Computed values

optPBE-vdW gives the orthorhombic CuAsTe3 (010) surface in No. 36 (9.3 Å thin film) (remark: doubtful: it includes the strain energy of another functional's geometry) a surface energy σ of 0.27 J/m².